Be1 Li2 O2 (space group Ibam, orthorhombic) by G0W0 with the Bethe-Salpeter equation (from r²SCAN) => theoretical optical band gap (G0W0-BSE) 8.18 eV, lowest direct excitonic transition energy from G₀W₀ and the Bethe–Salpeter equation 8.18 eV, theoretical excitonic binding energy entering the optical bandgap 0.96 eV
Al2 O6 Sc1 Y1 (space group I4₁/a, tetragonal) by HSE06 => theoretical band gap Eg 6.0 eV